Simulation summary

Compound & Space group & Functional & Result \\
\hline
InTaO$_{2}$F$_{2}$ & P4/mmm, #123 & HSE06 & electronic contribution to the dielectric constant 3.87; lowest optical phonon frequency ω$_{opt}$(Γ) -88 cm^-1; frequency of the highest optical mode at the Γ point (LO–TO splitting included) 790 cm^-1 \\
Ra(N$_{3}$)F & P4/nmm, #129 & HSE06 & electronic contribution to the dielectric constant 2.64; lowest optical phonon frequency ω$_{opt}$(Γ) 49 cm^-1; frequency of the highest optical mode at the Γ point (LO–TO splitting included) 2306 cm^-1 \\
Li$_{2}$MgAlBTe$_{5}$ & C222$_{1}$, #20 & B3LYP & electronic contribution to the dielectric constant 5.68; lowest optical phonon frequency ω$_{opt}$(Γ) 43 cm^-1; frequency of the highest optical mode at the Γ point (LO–TO splitting included) 501 cm^-1 \\
Zn5Si3P6Te2 & I-43m & r²SCANh & electronic contribution to the dielectric constant 8.94; lowest optical phonon frequency ω$_{opt}$(Γ) 66 cm^-1; frequency of the highest optical mode at the Γ point (LO–TO splitting included) 483 cm^-1 \\
LiGaTi$_{2}$O$_{6}$ & R3, #146 & r2SCAN & electronic contribution to the dielectric constant 5.14; lowest optical phonon frequency ω$_{opt}$(Γ) 196 cm^-1; frequency of the highest optical mode at the Γ point (LO–TO splitting included) 830 cm^-1; lowest polar transverse optical phonon frequency ω$_{TO}$ 196 cm^-1; static birefringence Δn(0) 0.9 \\
TiV$_{2}$O$_{6}$ & C2/m, #12 & HSE06, on the structure from r²SCAN+U & electronic contribution to the dielectric constant 5.34 \\
SrTa$_{2}$N$_{4}$ & P2$_{1}$, #4 & HSE06 & electronic contribution to the dielectric constant 5.22; lowest optical phonon frequency ω$_{opt}$(Γ) 49 cm^-1; frequency of the highest optical mode at the Γ point (LO–TO splitting included) 1021 cm^-1 \\
ErReO5 & I-4 & PBE0 & electronic contribution to the dielectric constant 2.56; lowest optical phonon frequency ω$_{opt}$(Γ) 36 cm^-1; frequency of the highest optical mode at the Γ point (LO–TO splitting included) 1069 cm^-1 \\